Calculated properties

a-GaZnO (Ga:Zn = 1:5), Zn atom (bonded to 4 O; 3.70 Å from the defect) at an O vacancy (charge +2; the missing O was bonded to 4 Zn; nearest metals Zn at 2.0 Å, Zn at 2.2 Å, Zn at 2.6 Å, Zn at 2.9 Å and Zn at 3.3 Å) by r2SCAN (remark: such values missed their lab check; a learned potential made the glass) → QCC C_Q for Zn-67 -29.3 MHz, asymmetry parameter η of the electric field gradient tensor 0.88
amorphous In-Zn oxide (In:Zn = 1:2), Zn atom (bonded to 4 O; 2.51 Å from the defect) at interstitial H (charge +1; as a hydroxyl; nearest metals Zn at 2.4 Å, Zn at 2.5 Å, Zn at 2.5 Å, In at 2.6 Å and Zn at 2.6 Å) by r2SCAN (remark: such values missed their lab check; a learned potential made the glass) → QCC C_Q for Zn-67 -20.2 MHz, asymmetry parameter η of the electric field gradient tensor 0.32
a-InZnO (In:Zn = 1:5), Zn atom (neighbours O at 1.97, 2.01, 2.02 and 2.02 Å; nearest metal Zn at 2.93 Å; 2.94 Å from the defect) at interstitial H (charge +1; as a hydroxyl; nearest metals Zn at 2.3 Å, Zn at 2.4 Å, Zn at 2.5 Å, Zn at 2.5 Å and Zn at 2.8 Å) by r2SCAN (remark: such values missed their lab check; a learned potential made the glass) → QCC C_Q for Zn-67 11.7 MHz, asymmetry parameter η of the electric field gradient tensor 0.79
a-GaZnO (Ga:Zn = 2:1), Zn atom (bonded to 4 O and 1 H; to 4 O without the defect; 1.93 Å from the defect) at an O vacancy holding two H (charge 0; as two H on metals; the missing O was bonded to 2 Ga and 2 Zn; nearest metals Ga at 2.2 Å, Ga at 2.4 Å, Zn at 2.5 Å, Zn at 2.6 Å and Ga at 3.6 Å) by LAK on r²SCAN geometries (remark: such values missed their lab check; a learned potential made the glass) → QCC C_Q for Zn-67 -16.2 MHz
a-InZnO (In:Zn = 1:3), Zn atom (bonded to 4 O; 2.56 Å from the defect) at an O vacancy holding two H (charge +2; as one H on metal and a hydroxyl; the missing O was bonded to 4 Zn; nearest metals Zn at 1.9 Å, Zn at 1.9 Å, Zn at 2.1 Å, Zn at 3.2 Å and Zn at 3.4 Å) by HSE06 on r²SCAN geometries (remark: such values missed their lab check; a learned potential made the glass) → QCC C_Q for Zn-67 13.9 MHz
amorphous Ga-Zn oxide (Ga:Zn = 1:2), Zn atom (bonded to 4 O; to 5 O without the defect; 2.04 Å from the defect) at an O vacancy with one H 3.9 Å away (charge -1; as H on metal; the missing O was bonded to 1 Ga and 3 Zn; the metals nearest to the vacant site are Zn at 1.5 Å, Zn at 1.6 Å, Zn at 1.8 Å, Zn at 2.0 Å and Zn at 3.3 Å) by HSE06 on r²SCAN geometries (remark: such values missed their lab check; a learned potential made the glass; metals trap two of the electrons, and in HSE06 such forms are almost never as stable as charge +1) → QCC C_Q for Zn-67 16.5 MHz
a-GaZnO (Ga:Zn = 1:1), Zn atom (bonded to 5 O; to 4 O without the defect; 2.54 Å from the defect) at an O vacancy holding two H (charge +2; as one H on metal and a hydroxyl; the missing O was bonded to 2 Ga and 1 Zn; nearest metals Ga at 1.9 Å, Ga at 1.9 Å, Ga at 3.5 Å, Zn at 3.8 Å and Ga at 3.8 Å) by LAK on r²SCAN geometries (remark: such values missed their lab check; a learned potential made the glass; includes a lasting rearrangement of the glass) → QCC C_Q for Zn-67 21.2 MHz
a-InZnO (In:Zn = 2:1), Zn atom (bonded to 4 O; 3.20 Å from the defect) at interstitial H (charge +1; as a hydroxyl; nearest metals Zn at 2.5 Å, In at 2.6 Å, In at 2.7 Å, In at 3.1 Å and Zn at 3.1 Å) by r2SCAN (remark: such values missed their lab check; a learned potential made the glass; includes a lasting rearrangement of the glass) → QCC C_Q for Zn-67 -22.5 MHz, asymmetry parameter η of the electric field gradient tensor 0.87